DFT results

compound & symmetry & system & method & remark & result \\
\hline
Chevrel-phase Mo$_{6}$S$_{8}$Sr & - & isolated Al solute atom & DFT-r2SCAN & it replaces Sr & heat of solution ΔH$_{sol}$ at the solubility limit 1.18 eV; change in volume on solute incorporation -4.7 Å³ per solute atom \\
CuGe$_{2}$Zr & P4/nmm & isolated Rh solute atom & DFT-r2SCAN & it replaces Cu & heat of solution ΔH$_{sol}$ at the solubility limit 0.64 eV; change in volume on solute incorporation 3.5 Å³ per solute atom \\
L12 AlCu$_{3}$ & - & isolated Ru solute atom & DFT-r2SCAN & it replaces Cu & heat of solution ΔH$_{sol}$ at the solubility limit 1.21 eV; change in volume on solute incorporation 2.5 Å³ per solute atom \\
DyTiGe & P4/nmm & dilute In solute & DFT-r2SCAN & it replaces Ge & heat of solution ΔH$_{sol}$ at the solubility limit 0.46 eV; change in volume on solute incorporation 9.4 Å³ per solute atom \\
La$_{6}$Pd$_{13}$Zn$_{4}$ & Im-3m & isolated Pt solute atom & DFT-r2SCAN & it replaces Pd & heat of solution ΔH$_{sol}$ at the solubility limit -0.51 eV; change in volume on solute incorporation -0.3 Å³ per solute atom \\
Ir$_{3}$O$_{8}$Ru & Immm & isolated Ga solute atom & DFT-r2SCAN & it replaces Ru & heat of solution ΔH$_{sol}$ at the solubility limit 0.26 eV; change in volume on solute incorporation -1.5 Å³ per solute atom \\
Al$_{3}$LaNi$_{2}$ & Cmcm & isolated Mn solute atom & DFT-r2SCAN & it replaces Al & heat of solution ΔH$_{sol}$ at the solubility limit 0.13 eV; change in volume on solute incorporation 0.8 Å³ per solute atom; magnetic moment m of the solute 3.7 Bohr magnetons \\
TiAl3 & I4/mmm & dilute Sn solute & DFT-r2SCAN & it replaces Al & heat of solution ΔH$_{sol}$ at the solubility limit 0.21 eV; change in volume on solute incorporation 6.4 Å³ per solute atom \\